Q: What does RPBE ΔSCF on r²SCAN+rVV10 geometries give for a surface Co atom (bonded to 9 Co, and to F of the adsorbate; 0.1 Å above the adsorbate-free surface's top heavy atom; one of 3 alike) beside adsorbed atomic F on bare Co(0001) (coverage 1.19 per nm²) (remark: its lab check passed, but had no case like this; about the mean of a spin-split line)?
A: The XPS chemical shift of Co 2p3/2 from the substrate component is -0.18 eV.